First-principles data

With PBEsol, we obtain for ordered PbSe0.6Te0.4 in Immm, No. 71 (1 GPa) a mean atomic volume of 30 Å³ per atom.
With rev-vdW-DF2, we obtain for SrCaI4 in P2/m (+1% biaxial strain in the (100) plane) a mean atomic volume of 43 Å³ per atom.
With PBEsol, we obtain for In4ZnN4S in R3m, No. 160 (biaxial ε∥ = +2%, (0001) plane) a mean atomic volume of 17 Å³ per atom.
Calculations on PtPdIr8 in P4/m, No. 83 with MS-PBEl yield a mean atomic volume of 14 Å³ per atom.